Relaxed structures from a DFT study of F on N's site at the threading edge (a-type) dislocation in GaN (P63mc)

They can include metastable forms and reference structures, such as a clean host or a free molecule. Learned potentials proposed many of the starting structures, and made any amorphous part.

The defect in the dipole's cell (FGa340N339, charge +2, net moment 2 μB), relaxed in r2SCAN:
680
Lattice="27.1054 0 -0.0001 1.511 27.6512 -0.0001 0 0 10.3674" pbc="T T T"
Ga 26.249 1.758 0
Ga 2.558 1.939 -0.001
Ga 5.995 2.116 -0.001
Ga 4.131 4.716 0.009
Ga 7.855 4.733 0.009
Ga 24.166 9.847 -0.001
Ga 27.197 10.039 0.001
Ga 3.004 10.389 -0.001
Ga 8.976 10.43 -0.001
Ga 19.518 12.538 0
Ga 22.58 12.561 0
Ga 25.595 12.753 0
Ga 4.447 13.283 0.001
Ga 7.516 13.303 0
Ga 18.017 15.377 0
Ga 24.042 15.445 0.006
Ga 26.989 15.765 -0.001
Ga 2.897 15.98 0.001
Ga 9.044 16.02 0
Ga 5.968 16.064 0
Ga 22.471 18.089 0.022
Ga 16.68 18.409 0.004
Ga 13.669 18.603 0.001
Ga 1.289 18.689 0.004
Ga 4.384 18.802 0.001
Ga 7.504 18.821 0
Ga 10.61 18.75 0
Ga 18.507 21.208 0.032
Ga 23.432 21.175 0.02
Ga 15.456 21.304 0
Ga 26.603 21.36 0.011
Ga 2.692 21.5 0.001
Ga 5.9 21.565 -0.001
Ga 21.063 23.671 0.019
Ga 17.487 23.927 0.002
Ga 24.58 23.94 0.009
Ga 14.118 24.094 -0.001
Ga 27.972 24.121 0.003
Ga 4.206 24.254 0
Ga 19.349 26.485 -0.001
Ga 22.724 26.488 0
Ga 15.931 26.67 -0.001
Ga 26.15 26.677 0.003
Ga 2.451 26.853 0.001
Ga 5.836 26.998 -0.001
Ga 19.579 17.905 0.068
N 19.523 7.007 1.95
N 5.206 7.796 1.935
N 6.784 7.807 1.935
N 17.975 9.813 1.942
N 21.076 9.778 1.942
N 24.171 9.857 1.942
N 14.902 9.95 1.944
N 11.873 10.141 1.943
N 27.213 10.05 1.943
N 3.035 10.377 1.925
N 8.94 10.418 1.925
N 5.987 10.653 1.911
N 19.524 12.56 1.934
N 22.571 12.582 1.934
N 16.5 12.701 1.939
N 25.582 12.772 1.939
N 13.505 12.911 1.941
N 1.435 13.067 1.936
N 10.531 13.135 1.936
N 4.436 13.296 1.931
N 7.525 13.317 1.931
N 21.033 15.296 1.914
N 18.042 15.428 1.932
N 24.023 15.469 1.936
N 15.078 15.68 1.941
N 26.973 15.783 1.941
N 12.084 15.879 1.94
N 2.885 15.993 1.939
N 9.056 16.033 1.938
N 5.969 16.072 1.939
N 19.569 18.109 1.925
N 22.484 18.115 1.928
N 16.683 18.434 1.94
N 25.368 18.5 1.939
N 13.675 18.621 1.943
N 1.29 18.7 1.944
N 4.385 18.806 1.944
N 7.509 18.825 1.944
N 10.617 18.76 1.943
N 18.559 21.143 1.934
N 19.52 1.526 1.962
N 16.193 1.583 1.963
N 22.856 1.572 1.964
N 12.817 1.745 1.962
N 26.252 1.729 1.964
N 2.562 1.914 1.966
N 9.421 1.927 1.966
N 5.995 2.091 1.975
N 17.881 4.275 1.957
N 21.163 4.262 1.957
N 24.471 4.334 1.959
N 14.586 4.368 1.959
N 0.732 4.496 1.964
N 11.24 4.534 1.964
N 4.17 4.708 1.978
N 7.816 4.726 1.978
N 22.734 7.029 1.951
N 16.32 7.071 1.951
N 25.958 7.143 1.952
N 13.115 7.209 1.953
N 2.1 7.359 1.95
N 9.883 7.411 1.95
N 23.498 21.18 1.956
N 15.466 21.302 1.953
N 26.607 21.352 1.961
N 2.693 21.492 1.954
N 9.109 21.543 1.951
N 12.3 21.453 1.95
N 5.903 21.558 1.952
N 21.03 23.625 1.987
N 17.504 23.882 1.964
N 24.572 23.905 1.973
N 14.126 24.067 1.959
N 27.969 24.091 1.963
N 4.205 24.232 1.96
N 10.803 24.217 1.958
N 7.507 24.276 1.958
N 19.35 26.453 1.97
N 22.715 26.454 1.971
N 15.937 26.635 1.963
N 26.146 26.64 1.966
N 2.448 26.821 1.964
N 12.551 26.818 1.962
N 5.833 26.974 1.966
N 9.179 26.973 1.965
Ga 19.918 19.946 2.467
Ga 22.168 19.948 2.471
Ga 17.851 0.671 2.589
Ga 21.192 0.669 2.59
Ga 14.472 0.827 2.59
Ga 24.586 0.826 2.593
Ga 0.888 1.003 2.594
Ga 11.084 1.005 2.592
Ga 4.307 1.172 2.593
Ga 7.68 1.173 2.592
Ga 16.219 3.434 2.589
Ga 19.52 3.377 2.589
Ga 22.828 3.42 2.59
Ga 12.884 3.585 2.591
Ga 26.181 3.564 2.593
Ga 2.477 3.745 2.601
Ga 9.503 3.762 2.599
Ga 5.995 3.96 2.607
Ga 17.908 6.119 2.589
Ga 21.134 6.104 2.589
Ga 14.686 6.212 2.589
Ga 24.371 6.173 2.59
Ga 0.523 6.327 2.593
Ga 11.453 6.371 2.592
Ga 3.795 6.511 2.606
Ga 8.195 6.533 2.606
Ga 19.518 8.844 2.591
Ga 16.4 8.911 2.591
Ga 22.648 8.865 2.591
Ga 25.755 8.978 2.594
Ga 13.322 9.052 2.593
Ga 1.696 9.186 2.601
Ga 10.293 9.245 2.599
Ga 4.604 9.573 2.608
Ga 7.382 9.59 2.607
Ga 17.977 11.642 2.591
Ga 21.056 11.604 2.591
Ga 24.131 11.687 2.592
Ga 14.941 11.792 2.591
Ga 27.151 11.894 2.593
Ga 11.944 11.995 2.591
Ga 3.004 12.206 2.595
Ga 8.973 12.248 2.594
Ga 5.986 12.421 2.598
Ga 19.51 14.371 2.589
Ga 22.576 14.394 2.59
Ga 16.489 14.529 2.591
Ga 25.587 14.603 2.593
Ga 13.516 14.759 2.589
Ga 1.438 14.902 2.592
Ga 10.525 14.97 2.59
Ga 4.445 15.106 2.594
Ga 7.505 15.126 2.593
Ga 21.047 17.078 2.592
Ga 18.033 17.238 2.598
Ga 24.029 17.286 2.592
Ga 15.11 17.524 2.59
Ga 26.945 17.621 2.592
Ga 12.102 17.716 2.59
Ga 2.866 17.817 2.593
Ga 5.952 17.895 2.592
Ga 9.047 17.859 2.591
Ga 16.941 20.252 2.601
Ga 25.117 20.314 2.604
Ga 1.14 20.523 2.595
Ga 13.831 20.453 2.59
Ga 4.316 20.633 2.59
Ga 10.678 20.59 2.588
Ga 7.502 20.654 2.589
Ga 19.157 22.929 2.586
Ga 22.93 22.936 2.604
Ga 15.744 23.125 2.585
Ga 26.336 23.166 2.592
Ga 2.572 23.319 2.59
Ga 12.421 23.284 2.586
Ga 5.867 23.39 2.589
Ga 9.14 23.377 2.588
Ga 21.034 25.543 2.589
Ga 17.595 25.723 2.591
Ga 24.48 25.736 2.595
Ga 14.199 25.902 2.59
Ga 27.893 25.92 2.593
Ga 4.171 26.068 2.591
Ga 7.505 26.116 2.59
Ga 10.833 26.057 2.589
N 17.911 6.124 4.542
N 21.128 6.111 4.542
N 14.707 6.213 4.541
N 24.35 6.18 4.542
N 0.451 6.324 4.542
N 11.528 6.363 4.542
N 3.568 6.493 4.528
N 8.428 6.513 4.528
N 19.515 8.84 4.535
N 16.401 8.902 4.535
N 22.643 8.861 4.535
N 13.337 9.037 4.535
N 25.743 8.967 4.534
N 1.665 9.165 4.535
N 10.327 9.22 4.535
N 4.54 9.538 4.51
N 7.45 9.554 4.51
N 17.966 11.629 4.529
N 21.055 11.593 4.53
N 24.14 11.672 4.53
N 14.934 11.777 4.532
N 27.16 11.879 4.533
N 11.937 11.973 4.534
N 3.004 12.192 4.525
N 8.975 12.233 4.525
N 5.987 12.374 4.515
N 19.499 14.348 4.52
N 22.587 14.37 4.521
N 16.488 14.523 4.529
N 25.592 14.595 4.53
N 13.511 14.742 4.533
N 1.445 14.888 4.53
N 10.518 14.955 4.531
N 4.452 15.084 4.527
N 7.498 15.104 4.527
N 21.039 17.01 4.501
N 18.073 17.241 4.52
N 23.994 17.29 4.521
N 15.139 17.515 4.535
N 26.924 17.611 4.536
N 12.112 17.705 4.536
N 2.858 17.807 4.536
N 9.045 17.848 4.535
N 5.948 17.886 4.535
N 20.239 19.862 4.535
N 21.815 19.874 4.524
N 17.115 20.248 4.55
N 13.891 20.449 4.547
N 28.189 20.522 4.55
N 4.299 20.636 4.545
N 10.696 20.589 4.543
N 7.501 20.656 4.543
N 12.433 23.295 4.55
N 5.864 23.405 4.549
N 9.142 23.389 4.549
N 17.846 0.691 4.557
N 21.195 0.693 4.558
N 14.47 0.85 4.554
N 24.586 0.854 4.556
N 0.889 1.035 4.558
N 11.083 1.031 4.556
N 4.314 1.209 4.563
N 7.675 1.208 4.562
N 19.519 3.392 4.55
N 22.828 3.44 4.551
N 16.217 3.45 4.55
N 12.887 3.602 4.552
N 26.178 3.586 4.553
N 2.472 3.769 4.563
N 9.509 3.782 4.562
N 5.995 4.029 4.579
N 24.946 20.305 4.556
N 19.197 22.938 4.557
N 22.864 22.958 4.571
N 15.774 23.131 4.553
N 26.306 23.177 4.558
N 2.561 23.335 4.553
N 21.031 25.57 4.567
N 17.6 25.739 4.558
N 24.471 25.756 4.562
N 14.203 25.922 4.554
N 27.887 25.946 4.557
N 4.172 26.097 4.556
N 7.505 26.138 4.554
N 10.831 26.081 4.555
Ga 4.88 7.719 5.099
Ga 7.112 7.734 5.099
Ga 16.19 1.61 5.18
Ga 19.521 1.55 5.181
Ga 22.859 1.601 5.182
Ga 12.819 1.768 5.181
Ga 26.248 1.754 5.183
Ga 2.555 1.934 5.185
Ga 9.425 1.945 5.183
Ga 5.995 2.116 5.182
Ga 17.882 4.289 5.179
Ga 21.161 4.277 5.179
Ga 14.594 4.382 5.177
Ga 24.463 4.351 5.179
Ga 0.708 4.506 5.178
Ga 11.264 4.54 5.177
Ga 4.122 4.726 5.188
Ga 7.864 4.744 5.187
Ga 19.521 7.01 5.179
Ga 22.718 7.033 5.179
Ga 16.334 7.071 5.178
Ga 25.908 7.144 5.178
Ga 13.167 7.206 5.176
Ga 1.943 7.351 5.185
Ga 10.043 7.399 5.184
Ga 17.972 9.802 5.181
Ga 21.073 9.769 5.181
Ga 24.164 9.848 5.183
Ga 14.909 9.939 5.181
Ga 27.191 10.044 5.184
Ga 11.896 10.128 5.182
Ga 3.006 10.38 5.182
Ga 8.972 10.42 5.181
Ga 5.988 10.586 5.171
Ga 19.517 12.537 5.182
Ga 22.58 12.561 5.183
Ga 16.492 12.685 5.18
Ga 25.588 12.763 5.183
Ga 13.498 12.893 5.181
Ga 1.441 13.06 5.182
Ga 10.526 13.125 5.182
Ga 4.448 13.274 5.183
Ga 7.514 13.294 5.183
Ga 21.038 15.247 5.186
Ga 18.047 15.41 5.182
Ga 24.021 15.465 5.183
Ga 15.071 15.659 5.182
Ga 26.982 15.77 5.184
Ga 12.075 15.862 5.182
Ga 2.894 15.978 5.185
Ga 9.044 16.018 5.183
Ga 5.967 16.061 5.184
Ga 19.641 18.083 5.154
Ga 22.42 18.118 5.172
Ga 16.717 18.412 5.189
Ga 25.334 18.479 5.196
Ga 13.689 18.604 5.184
Ga 1.274 18.687 5.188
Ga 10.617 18.749 5.184
Ga 4.378 18.8 5.185
Ga 7.504 18.82 5.184
Ga 18.818 21.125 5.151
Ga 23.218 21.133 5.188
Ga 15.549 21.295 5.177
Ga 26.516 21.341 5.182
Ga 2.664 21.495 5.184
Ga 9.112 21.546 5.181
Ga 12.324 21.452 5.18
Ga 5.894 21.563 5.182
Ga 21.041 23.697 5.193
Ga 17.513 23.901 5.185
Ga 24.558 23.918 5.193
Ga 14.131 24.083 5.181
Ga 27.958 24.108 5.186
Ga 4.201 24.249 5.183
Ga 10.802 24.232 5.181
Ga 7.505 24.289 5.182
Ga 19.346 26.49 5.182
Ga 22.722 26.492 5.184
Ga 15.935 26.664 5.183
Ga 26.145 26.669 5.187
Ga 2.446 26.847 5.185
Ga 12.549 26.842 5.182
Ga 5.835 26.995 5.183
Ga 9.174 26.993 5.182
N 19.52 1.525 7.146
N 16.193 1.583 7.147
N 22.855 1.57 7.148
N 12.818 1.744 7.146
N 26.251 1.727 7.147
N 17.881 4.275 7.14
N 21.163 4.261 7.141
N 24.471 4.333 7.143
N 14.586 4.368 7.142
N 0.731 4.495 7.147
N 11.241 4.533 7.147
N 19.523 7.006 7.134
N 22.733 7.028 7.135
N 16.32 7.071 7.135
N 25.958 7.142 7.137
N 13.115 7.209 7.138
N 2.101 7.357 7.144
N 9.882 7.409 7.144
N 5.212 7.798 7.149
N 6.777 7.809 7.15
N 17.975 9.812 7.126
N 21.076 9.777 7.126
N 24.171 9.856 7.126
N 14.902 9.95 7.128
N 11.873 10.141 7.128
N 27.213 10.051 7.127
N 3.035 10.377 7.112
N 8.941 10.419 7.112
N 5.987 10.656 7.089
N 19.523 12.558 7.118
N 22.572 12.579 7.118
N 16.5 12.701 7.121
N 25.581 12.773 7.122
N 13.506 12.912 7.126
N 1.434 13.068 7.121
N 10.531 13.135 7.12
N 4.435 13.298 7.114
N 7.526 13.318 7.113
N 21.034 15.285 7.109
N 18.046 15.429 7.115
N 24.02 15.471 7.114
N 15.079 15.682 7.125
N 26.972 15.785 7.125
N 12.085 15.879 7.124
N 2.884 15.994 7.122
N 9.057 16.034 7.122
N 5.968 16.073 7.122
N 19.578 18.105 7.087
N 22.476 18.117 7.085
N 16.688 18.436 7.127
N 25.361 18.5 7.132
N 13.678 18.621 7.126
N 1.286 18.7 7.128
N 4.384 18.806 7.128
N 7.509 18.825 7.127
N 10.619 18.76 7.126
N 18.615 21.133 7.113
N 23.439 21.162 7.113
N 15.482 21.303 7.125
N 26.595 21.353 7.127
N 2.689 21.492 7.134
N 9.11 21.543 7.133
N 12.305 21.453 7.131
N 5.902 21.558 7.134
N 14.128 24.065 7.142
N 27.967 24.089 7.145
N 4.204 24.231 7.143
N 10.804 24.216 7.141
N 7.507 24.275 7.142
N 15.939 26.633 7.147
N 26.144 26.637 7.15
N 2.447 26.821 7.147
N 12.551 26.818 7.145
N 5.833 26.974 7.149
N 9.179 26.973 7.149
N 2.562 1.915 7.152
N 9.42 1.928 7.151
N 5.995 2.091 7.159
N 4.17 4.71 7.16
N 7.816 4.729 7.16
N 21.025 23.62 7.173
N 17.508 23.873 7.152
N 24.567 23.895 7.157
N 19.351 26.451 7.154
N 22.713 26.451 7.156
Ga 19.956 19.913 7.533
Ga 21.042 17.072 7.749
Ga 17.851 0.669 7.773
Ga 21.191 0.667 7.774
Ga 14.472 0.826 7.773
Ga 24.585 0.824 7.776
Ga 0.889 1.004 7.777
Ga 11.084 1.005 7.775
Ga 4.308 1.172 7.775
Ga 7.68 1.173 7.774
Ga 16.219 3.434 7.772
Ga 19.52 3.376 7.773
Ga 22.828 3.419 7.774
Ga 12.883 3.585 7.773
Ga 26.182 3.563 7.775
Ga 2.48 3.75 7.78
Ga 9.5 3.767 7.778
Ga 5.994 3.962 7.781
Ga 17.908 6.118 7.773
Ga 21.134 6.103 7.773
Ga 14.686 6.212 7.772
Ga 24.372 6.173 7.773
Ga 0.526 6.327 7.77
Ga 11.45 6.371 7.769
Ga 3.822 6.527 7.772
Ga 8.169 6.548 7.772
Ga 19.518 8.843 7.774
Ga 16.4 8.911 7.775
Ga 22.649 8.864 7.775
Ga 25.756 8.977 7.777
Ga 13.322 9.052 7.776
Ga 1.698 9.185 7.779
Ga 10.291 9.243 7.778
Ga 4.609 9.559 7.761
Ga 7.377 9.575 7.761
Ga 17.976 11.641 7.774
Ga 21.056 11.602 7.774
Ga 24.132 11.686 7.775
Ga 14.941 11.792 7.773
Ga 27.151 11.895 7.775
Ga 11.943 11.994 7.773
Ga 3.005 12.205 7.773
Ga 8.972 12.247 7.773
Ga 5.986 12.42 7.772
Ga 19.506 14.366 7.773
Ga 22.581 14.389 7.772
Ga 16.49 14.53 7.769
Ga 25.586 14.604 7.773
Ga 13.516 14.76 7.772
Ga 1.438 14.902 7.775
Ga 10.525 14.97 7.773
Ga 4.445 15.107 7.776
Ga 7.505 15.127 7.775
Ga 18.044 17.241 7.763
Ga 24.021 17.283 7.778
Ga 15.113 17.525 7.773
Ga 26.943 17.621 7.779
Ga 12.104 17.717 7.772
Ga 2.864 17.818 7.776
Ga 5.952 17.896 7.775
Ga 9.047 17.859 7.773
Ga 22.243 19.886 7.831
Ga 16.956 20.258 7.758
Ga 25.111 20.325 7.775
Ga 1.134 20.525 7.77
Ga 13.837 20.454 7.763
Ga 4.315 20.634 7.771
Ga 10.68 20.591 7.769
Ga 7.502 20.655 7.771
Ga 19.156 22.918 7.773
Ga 22.927 22.928 7.788
Ga 15.745 23.125 7.767
Ga 26.337 23.165 7.775
Ga 2.573 23.319 7.772
Ga 12.422 23.284 7.769
Ga 5.867 23.39 7.772
Ga 9.14 23.377 7.771
Ga 21.032 25.536 7.775
Ga 17.596 25.719 7.767
Ga 24.479 25.732 7.776
Ga 14.199 25.901 7.771
Ga 27.893 25.919 7.775
Ga 4.171 26.068 7.774
Ga 7.505 26.116 7.773
Ga 10.833 26.057 7.772
N 17.848 0.687 9.741
N 21.194 0.69 9.742
N 14.469 0.853 9.737
N 24.588 0.86 9.739
N 0.892 1.042 9.741
N 11.081 1.037 9.739
N 4.315 1.213 9.746
N 7.674 1.211 9.745
N 16.217 3.45 9.734
N 19.519 3.391 9.734
N 22.828 3.44 9.734
N 12.885 3.604 9.735
N 26.18 3.589 9.736
N 2.479 3.779 9.745
N 9.503 3.791 9.745
N 17.91 6.124 9.726
N 21.128 6.111 9.726
N 14.703 6.213 9.725
N 24.353 6.18 9.726
N 0.463 6.322 9.723
N 11.515 6.36 9.722
N 3.628 6.502 9.716
N 8.366 6.522 9.716
N 19.515 8.841 9.719
N 16.399 8.902 9.718
N 22.645 8.861 9.719
N 13.33 9.034 9.718
N 25.748 8.966 9.718
N 1.679 9.163 9.717
N 10.315 9.219 9.718
N 4.562 9.556 9.687
N 7.429 9.574 9.687
N 17.966 11.63 9.714
N 21.056 11.595 9.713
N 24.141 11.671 9.714
N 14.927 11.77 9.715
N 27.167 11.871 9.716
N 11.932 11.97 9.717
N 3.012 12.19 9.706
N 8.969 12.233 9.706
N 5.988 12.391 9.694
N 19.498 14.356 9.706
N 22.591 14.374 9.705
N 16.467 14.505 9.708
N 25.607 14.579 9.711
N 13.502 14.737 9.716
N 1.453 14.883 9.714
N 10.513 14.952 9.714
N 4.454 15.088 9.71
N 7.498 15.108 9.71
N 21.039 17.054 9.675
N 18.023 17.211 9.694
N 24.033 17.252 9.706
N 15.115 17.508 9.718
N 26.947 17.604 9.72
N 12.099 17.701 9.718
N 2.868 17.806 9.718
N 9.042 17.847 9.717
N 5.951 17.886 9.717
F 19.632 19.746 9.721
N 22.369 19.818 9.686
N 16.969 20.258 9.718
N 25.111 20.324 9.728
N 13.839 20.447 9.722
N 1.135 20.525 9.727
N 4.314 20.637 9.726
N 10.68 20.589 9.724
N 7.501 20.657 9.725
N 19.172 22.893 9.746
N 15.754 23.136 9.739
N 26.33 23.189 9.744
N 2.57 23.34 9.736
N 12.425 23.298 9.734
N 5.867 23.407 9.733
N 9.14 23.391 9.732
N 17.599 25.745 9.736
N 24.479 25.769 9.742
N 14.199 25.929 9.736
N 27.894 25.956 9.739
N 4.175 26.101 9.739
N 7.506 26.141 9.738
N 10.829 26.085 9.738
N 5.995 4.033 9.76
N 22.908 22.963 9.758
N 21.03 25.548 9.752
Ga 19.521 1.55 10.365
Ga 16.191 1.609 10.364
Ga 22.859 1.601 10.365
Ga 12.818 1.77 10.365
Ga 9.424 1.949 10.365
Ga 17.882 4.289 10.362
Ga 21.161 4.277 10.363
Ga 14.593 4.381 10.362
Ga 24.463 4.351 10.363
Ga 0.71 4.504 10.364
Ga 11.262 4.538 10.363
Ga 19.521 7.01 10.362
Ga 22.719 7.033 10.362
Ga 16.332 7.071 10.361
Ga 25.912 7.143 10.362
Ga 13.162 7.204 10.36
Ga 1.944 7.348 10.364
Ga 10.043 7.397 10.363
Ga 4.795 7.805 10.356
Ga 7.196 7.822 10.356
Ga 17.972 9.802 10.365
Ga 21.073 9.769 10.365
Ga 14.905 9.934 10.365
Ga 11.892 10.126 10.366
Ga 5.989 10.625 10.366
Ga 16.484 12.674 10.366
Ga 13.494 12.889 10.364
Ga 1.444 13.058 10.365
Ga 10.524 13.124 10.365
Ga 21.045 15.253 10.362
Ga 15.059 15.654 10.365
Ga 12.069 15.86 10.366
Ga 25.36 18.482 10.366
Ga 9.105 21.549 10.366
Ga 12.296 21.456 10.365
Ga 10.797 24.236 10.365
Ga 7.505 24.292 10.366
Ga 12.545 26.847 10.366
Ga 9.173 26.996 10.366
